Crystal; Symmetry; System; Functional; Remark; Result
monoclinic Co2Ir3Rh3Zr8; Cm; -; LDA; doubtful: it includes the strain energy of another functional's geometry; energy of mixing from Zr4Rh3Co and Zr4Ir3Co in the Pm structure -8.778 meV/atom
AlCu; P21/m; (010) surface, 11.9 Å film; MS-PBEl; -; work function 4.58 eV